Simulation summary

Formula  Space group  Theory  Result
MgWO4  Pbcn  r²SCAN  effective electron mass in the b direction 3.0 m₀; electron m* (∥ a) 5.4 m₀; electron effective mass me* along the c direction 26 m₀
Bi2MnTiO6  R3  r²SCAN+U  ab-plane effective electron mass 1.6 m₀; electron effective mass me* along the c direction 1.1 m₀